{"formula": "rammelsbergite (NiAs2)", "xc": "PBEsol+DMFT", "largest long-lived d-shell local moment in the paramagnetic state [μB]": 0.048, "largest instantaneous d-shell magnetic moment [μB]": 1.030, "quasiparticle mass renormalisation": 1.107}
{"formula": "FeSi2", "sg": "Fmmm", "xc": "PBEsol+DMFT", "largest long-lived d-shell local moment in the paramagnetic state [μB]": 0.576, "largest instantaneous d-shell magnetic moment [μB]": 1.692, "quasiparticle mass renormalisation": 1.899}
{"formula": "MnSrAs", "sg": "P4/nmm", "xc": "PBEsol+DMFT", "remark": "not the ground state", "largest long-lived d-shell local moment in the paramagnetic state [μB]": 3.039, "largest instantaneous d-shell magnetic moment [μB]": 3.311}
{"formula": "In2RhY", "sg": "Cmcm", "case": "(100) biaxial strain, ε = -0.8%", "xc": "PBEsol+DMFT", "largest long-lived d-shell local moment in the paramagnetic state [μB]": 0.000, "largest instantaneous d-shell magnetic moment [μB]": 1.145, "quasiparticle mass renormalisation": 1.024}
{"formula": "VTl3SeS3", "sg": "R3m", "xc": "PBEsol+DMFT", "largest long-lived d-shell local moment in the paramagnetic state [μB]": 0.038, "largest instantaneous d-shell magnetic moment [μB]": 1.736}
{"formula": "Nb2MoRu9", "sg": "P-3m1", "xc": "PBEsol+DMFT", "largest long-lived d-shell local moment in the paramagnetic state [μB]": 0.153, "largest instantaneous d-shell magnetic moment [μB]": 1.772, "quasiparticle mass renormalisation": 1.208}
{"formula": "NbMoPt6", "sg": "P-6m2", "xc": "PBEsol+DMFT", "largest long-lived d-shell local moment in the paramagnetic state [μB]": 0.222, "largest instantaneous d-shell magnetic moment [μB]": 1.802, "quasiparticle mass renormalisation": 1.098}
{"formula": "Al9TiTa2", "sg": "Fmmm", "xc": "PBEsol+DMFT", "largest long-lived d-shell local moment in the paramagnetic state [μB]": 0.192, "largest instantaneous d-shell magnetic moment [μB]": 1.653, "quasiparticle mass renormalisation": 1.085}